Simulation summary

Calculations on the reaction N-H* + HfCl4 → N-HfCl3* + HCl at a full inhibitor layer of butanethiol (bound by BuSH + NH2* → C4H9S* + NH3; 3.4 per nm²), less one molecule per cell, on Si(100)(2×1) saturated with one NH2/H pair per dimer (all NH2 on one side of the row) (1.18 nm² cell) with r²SCAN+rVV10 (remark: not checked against measurements; from a constrained structure, not a true saddle) yield a transition-state energy (relative to the separated reactants) of 0.13 eV, an activation barrier (from the adsorbed state) of 1.60 eV and a shift of the transition-state energy by the inhibitor (inhibited less uninhibited surface, each at its best site) of 0.48 eV.
Calculations on Si(NCO)4 adsorbed on methylated a-SiO2 (SiOCH model) with 2.8 Si-CH3 and 1.4 OH per nm² (1.45 nm² cell) with transition-state theory on rev-vdW-DF2//r²SCAN+rVV10 (remark: not checked against measurements; one patch of a glass that a learned potential made; the slab may have a lower form) yield a log10 of the rate constant of molecular desorption in s⁻¹ (150 °C) of 12.4.
Calculations on the reaction N-H* + Ru(dmbd)(CO)3 → N-Ru(CO)3(dmbd·H)* (Ru(dmbd)(CO)3 = tricarbonyl(2,3-dimethylbutadiene)ruthenium) on amorphous Si3N4 bearing 4.3 fluorine atoms and 4.3 NH groups per square nanometer (1.16 nm² cell) with r²SCAN+rVV10 (remark: this method missed its lab check on barriers; its edge-sharing tetrahedra may be unusually reactive; one patch of a glass that a learned potential made; the slab has a lower form) yield an activation barrier (from the adsorbed state) of 1.89 eV and a transition-state energy (relative to the separated reactants) of 1.09 eV.
Calculations on bis(ethylcyclopentadienyl)ruthenium adsorbed on a full inhibitor layer of bis(dimethylamino)dimethylsilane (bound by SiMe2(NMe2)2 + H* → SiC4H12N* + C2H7N; 2.0 per nm²) on amorphous MoO3 with 4.1 OH/nm² (model of the native oxide on Mo) (1.46 nm² cell, gas at 10 Pa) with transition-state theory on rev-vdW-DF2//r²SCAN+rVV10 (remark: not checked against measurements; one patch of a glass that a learned potential made; with estimated vibrations) yield a log10 of the equilibrium fractional coverage by the intact molecule, ignoring reactions (250 °C) of -8.6.